Calculated properties

According to binary-encounter-Bethe (BEB) theory on Hartree-Fock orbitals with an ωB97M-V threshold, gaseous BCl2(iPr-amd) (name: dichloro(N,N'-diisopropylacetamidinato)borane) (remark: not checked against measurements) has an electron-impact total ionization cross section (TICS) at 70 eV of 31.2 Å², an electron-impact total ionization cross section (TICS) at 100 eV of 30.5 Å², an electron-impact total ionization cross section (TICS) at 200 eV of 24.3 Å², an electron-impact total ionization cross section (TICS) at 500 eV of 14.2 Å² and an electron-impact total ionization cross section (TICS) at 1000 eV of 8.62 Å².

At the r²SCAN molecular dynamics level, the recoil ejection of H from the surface of p(2×2)-reconstructed Si(100) slab (initially adsorbate-free, tilted dimers) with H added at a surface density of 8.5 nm⁻² (T = 0 K, cell area A = 1.18 nm², E_recoil = 3.702 eV, outward and ⊥ surface, outermost H bound to 1 surface Si, single trajectory) shows a force pulling the H atom back toward the surface at 2.13 fs of 2.89 eV/Å, a force pulling the H atom back toward the surface at 4.93 fs of 2.36 eV/Å, a force pulling the H atom back toward the surface at 9.1 fs of 0.81 eV/Å and a force pulling the H atom back toward the surface at 15.04 fs of 0.34 eV/Å.

At the DFT-r2SCAN level, an O atom (bonded to 2 In and 2 Zn; 3.80 Å from the defect) at interstitial H (charge -1; as a hydroxyl; nearest metals Zn at 2.1 Å, Zn at 2.4 Å, In at 2.7 Å, In at 2.8 Å and In at 2.9 Å) in indium zinc oxide (amorphous, 2 In per 1 Zn) (remark: such values missed their lab check; a learned potential made the glass; it may ionize in a larger cell; metals trap two of the electrons, and in HSE06 such forms are almost never as stable as charge +1) shows a C_Q(¹⁷O) of 2.11 MHz and an EFG asymmetry parameter η of 0.62.

At the r²SCAN+rVV10 level, the etch step (*O)SiF(CH3)2 + HF(g) → *OH + SiF2(CH3)2(g) (HF breaking the last Si-O back bond) on OH-terminated SiO2(101) (α-cristobalite, single silanols, 4.9 OH nm⁻²) (cell area 1.63 nm²) (remark: charges from the smooth valence density) shows a q_Bader(reacting O) at the TS of -1.56 e, a q_Bader(reacting Si) at the TS of 3.00 e, a q_Bader(reacting F) at the TS of -0.81 e and a q_Bader(reacting H) at the TS of 0.69 e.

At the r²SCAN ΔSCF on r²SCAN+rVV10 geometries level, a C atom (bonded to 2 H, C and In) of intact adsorbed (3-dimethylaminopropyl)dimethylindium on amorphous InGaZnO4 with a surface OH density of 6.9 nm⁻² (coverage = 0.86/nm2) (remark: not checked against measurements; one small patch, and a learned potential made the glass; the surface is metastable, as it has a lower form; partly dissociated, with a bond stretched by over 18%; a bond of the surface opens) shows a core-level C 1s binding-energy shift (relative to C bonded to 2 H, C and In in gaseous InMe2(dmp)) of -0.52 eV, an initial-state part of the C 1s shift (relative to C bonded to 2 H, C and In in gaseous InMe2(dmp)) of 0.35 eV and a final-state (screening) part of the C 1s shift (relative to C bonded to 2 H, C and In in gaseous InMe2(dmp)) of -0.87 eV.

According to DD-PBE0 on HSE06 geometries, Ti on Hf's site next to interstitial O in monoclinic HfO2 (P21/c) (charge +1, spin 1/2, about C1 symmetry, nucleus: O with 2 Hf at 2.05 to 2.07 Å and 1 Ti at 2.08 Å, 3.19 Å from the atom with the most spin) has an isotropic ¹⁷O HFCC of -3.75 MHz, an electron–nuclear dipolar coupling constant T for ¹⁷O (A∥ = A_iso + 2T) of -2.59 MHz and a Voronoi spin population of the atom of 0.014 electrons.

At the PBE0-D3(BJ)//ωB97X-D3(BJ) level, the reactant complex of the gas-phase insertion Ti(CH3)2Cp2 + SiCl2 → Ti(SiCl2CH3)(CH3)Cp2 (singlet) (remark: not checked against measurements) shows a H_rel (298 K, separated reactants as zero) of -50.8 kJ mol⁻¹.

According to DFT-r2SCAN, an O atom (bonded to 2 Ga and 1 Zn at 1.87 to 1.92 Å) in amorphous In-Ga-Zn oxide (In:Ga:Zn = 1:4:1) (defect-free, quenched sample 6) (remark: such values missed their lab check; a learned potential made the glass) has a C_Q(¹⁷O) of 6.36 MHz and an EFG asymmetry parameter η of 0.46.

According to HSE06 on r²SCAN geometries, an O atom (bonded to 4 In; 3.19 Å from the defect) at interstitial H (charge +1; as a hydroxyl; nearest metals In at 2.7 Å, Zn at 2.7 Å, Zn at 2.8 Å, In at 2.8 Å and In at 2.9 Å) in amorphous In-Ga-Zn-O (In:Ga:Zn = 4:1:1) (remark: such values missed their lab check; a learned potential made the glass) has a C_Q(¹⁷O) of -3.15 MHz.

At the DFT-r2SCAN level, substitutional Nb on the Ta site in amorphous Ta40W35Si25 (site average) (remark: not checked against measurements; a learned potential made the glass; only 2 sites gave a value; sites were chosen for an easy hop of the host's atom) shows a binding energy with an adjacent tantalum vacancy, positive when binding is favorable of 0.06 eV, an energy barrier for hopping into an adjacent Ta vacancy of 0.87 eV and a ΔQ relative to Ta self-diffusion (ΔEm − Eb, vacancy mechanism, Eb > 0 for attraction) of -0.13 eV.

At the rev-vdW-DF2 level, Sn in place of one Si atom in the top plane of the Si/Ti-terminated C54-TiSi2(131) surface (axes a < b < c) (remark: this method missed its lab check on pure metals) shows a formation energy of substitutional Sn on the Si site (relative to bulk solid α-Sn and Si) of -0.12 eV and a solute segregation energy (zero at the corresponding site 4.6 Å deep, negative where this site is more stable) of -1.41 eV.

According to r²SCAN + transition-state theory with a kT/h prefactor, a C dangling bond (three Si back bonds) near the interface of SiO2 with the polar faces of 4H-SiC (0.8 Å into the 4H-SiC from interface 2, the C face, (000-1), of 4H-SiC against SiO2, total charge 0, reaction: C-H + HF → C-F + H2) (remark: one path at one site in one model; an end point may not be fully relaxed; not checked against measurements) has a decadic logarithm of the forward rate constant in 1/s, corrected for zero-point energy, at 125 °C of -48.3, a decadic logarithm of the forward rate constant in 1/s, corrected for zero-point energy, at 400 °C of -23.0, a log10 of the ZPE-corrected reverse rate constant in s⁻¹ at 125 °C of -24.1 and a log10 of the ZPE-corrected reverse rate constant in s⁻¹ at 400 °C of -8.7.

According to DFT-HSE06, a near-interface V_O–N complex for a-Al2O3 on ZnO(11-20) (0.5 Å from interface 1 on the amorphous Al2O3 side) (remark: one site in one model; this method missed its lab check) has an A_iso(14N) of the atom with the highest spin population, q = +3 of 21.9 MHz.

At the r²SCAN+rVV10 level, an Al monomer on Nb(100) shows an adatom–Nb bond length (shortest) at the lowest-barrier diffusion transition state of 2.59 Å, an elevation above the unadsorbed surface's outermost atom at the activated state of the easiest hop of 1.49 Å, a Bader charge at the transition state for the most favourable hop of 0.10 e and a Hirshfeld spin moment (absolute value) of the diffusing adatom at the top of the lowest hopping barrier of 0.00 Bohr magnetons.

At the r²SCAN on r²SCAN+rVV10 geometries level, an O atom (in C9H21O3Ti; bonded to C and Ti, and to Mo of the surface) of reacted Ti(OiPr)4 (split into C9H21O3Ti (on Mo and O) and C3H7O (on Mo)) on p(2×1)-O/Mo(110) (0.5 ML, threefold hollow) (coverage = 0.55/nm2) (remark: other products may be lower) shows a Q_Bader of O (ground state) of -1.18 e, a Q_Bader of O (final state, incl. core-hole charge) of -0.75 e and a change in adsorbate Bader electron population from the ground state to the core-hole state (overestimates electron transfer) of 0.51.

According to DFT-r2SCAN, a Ga atom (bonded to 4 O and 1 H; to 4 O without the defect; 1.63 Å from the defect) at an O vacancy holding one H (charge -1; as H on metal; the missing O was bonded to 3 Ga; nearest metals Ga at 1.6 Å, Ga at 1.8 Å, Ga at 2.5 Å, Ga at 3.4 Å and Ga at 3.6 Å) in indium gallium oxide (amorphous, 1 In per 5 Ga) (remark: not checked against measurements; a learned potential made the glass; metals trap two of the electrons, and in HSE06 such forms are almost never as stable as charge +1; without the cell's charged background, about 0.2 eV higher per unit of positive charge; with the core hole its sign may differ) has a ΔEB(Ga 1s, initial state) with respect to the pristine-film Ga average of -0.06 eV and a Ga 1s binding energy shift without final-state effects, relative to the same atom in the absence of the defect of -0.14 eV.

According to rev-vdW-DF2//r²SCAN+rVV10, C2H4 on clean GaAs(110) (molecularly adsorbed at 0.74 per nm²) (remark: the same calculation in r2SCAN+rVV10 missed its lab check) has an adsorption energy, defined as E(adsorbate/surface) − E(surface) − E(free adsorbate) of -0.38 eV.

According to r²SCAN with HSE06 band edges, vanadium replacing aluminum in zinc-blende AlP (remark: less sure for a partly filled d or f shell; this method missed its lab check) has a (+1/0) thermodynamic transition level above the valence band edge of 0.43 eV and a (+1/0) thermodynamic transition level below the conduction band edge of 1.85 eV.

At the r²SCAN+rVV10 level, the etch step (*N)2(*NH)SiH + HF(g) → (*N)2(*NH)SiF + H2(g) (HF replacing H) on β-Si3N4(0001) with 6.0 Si-H and 6.0 NH per nm² (1.50 nm² cell) shows an E_HOMO − E_vac of the slab (after the step, any gaseous product desorbed) of -5.27 eV, an E_LUMO of the reacted slab (E_vac = 0, any gas product removed) of -0.72 eV and a Δμ⊥ per cell (outward positive, post-step minus pre-step surface, any gas product gone) of -0.10 e Å.

According to DFT-HSE06, a zirconium–zinc defect pair (Zr_{Al}–Zn_{Al}) in 2H-AlN (charge +1, spin 1/2, about Cs symmetry, nucleus: Zn with 4 N at 1.96 to 2.18 Å, part of the defect, 2.18 Å from the atom with the most spin) (remark: the isotropic part lacks core polarization) has a smallest-magnitude principal value of the ⁶⁷Zn hyperfine tensor of -36.1 MHz, a ⁶⁷Zn principal hyperfine coupling constant (intermediate in magnitude) of -62.8 MHz and a principal component of A(⁶⁷Zn) with the largest absolute value of -65.4 MHz.

At the DD-RSH-CAM level, tin replacing sulfur (Sn_{S}) in Ge4Se3S (P-1) (ordered phase of the alloy) (remark: a lower state may be missing; a charge may not be stable) shows a no-phonon line energy for hole trapping by the defect in charge state -1 of 0.80 eV, an E_rel (h⁺ capture at q = -1) of 0.19 eV, an average phonon energy for hole capture in charge state -1 of 16 meV, a lower bound on the electron–phonon coupling strength (Huang–Rhys S) for hole capture at defect charge -1 of 11.4, a classical hole capture barrier from the configuration coordinate diagram (initial charge -1) of 0.49 eV and a PL band maximum ħω_max for radiative capture of a VBM hole in charge state -1 of 0.61 eV.

According to r²SCAN+rVV10, a shorted capacitor of tetragonal (P4mm) PbTiO3 (001) on SrO-ended SrRuO3(001) and under Pt(001) (17 cation planes thick, ending in TiO2, cubic perovskite SrRuO3 and fcc Pt strained to fit the film, abrupt single-domain model, polarized away from the top interface, reached by spontaneous reversal from the opposite polarity) (remark: the same calculation in HSE06 missed its lab check; carriers spilled into the film in r2SCAN+rVV10, so barriers and fields reflect a pinned band edge, not the interface) has an n-type Schottky barrier with polarisation pointing away from the interface of 0.74 eV, an electron barrier height for polarization directed toward the interface of -0.32 eV, a depth of the valence-band maximum below the electrode Fermi level (P away from the interface) of 1.25 eV and a hole barrier Φh at the interface with positive bound polarization charge of 2.31 eV.

At the harmonic transition-state theory on r²SCAN+rVV10//rev-vdW-DF2 level, the elementary step CNH* → CN* + H* on the Si-terminated (210) surface of HfSi (cell with b < c < a) (remark: the same calculation in rev-vdW-DF2 missed its lab check on barriers) shows a 200 °C forward rate constant, log10(k/s⁻¹) of 4.5, a 300 °C forward rate constant, log10(k/s⁻¹) of 6.2, a 400 °C forward rate constant, log10(k/s⁻¹) of 7.3 and a common logarithm of the rate constant of the back reaction in s⁻¹ per site, at 300 °C and unit coverages of 4.8.

At the ωB97X-D3(BJ) level, the transition state of the gas-phase abstraction Cu(hfac)(vtms) + CH3 → Cu(Si(CH2)(CH3)2(CHCH2))(hfac) + CH4 (doublet path; hfac: hexafluoroacetylacetonate, vtms: vinyltrimethylsilane, SiC5H12) shows a breaking C–H bond length of 1.33 Å, a Mayer bond order of the scissile carbon–hydrogen bond of 0.51, a forming C–H bond length of 1.37 Å and a Mayer bond order of the developing carbon–hydrogen bond of 0.53.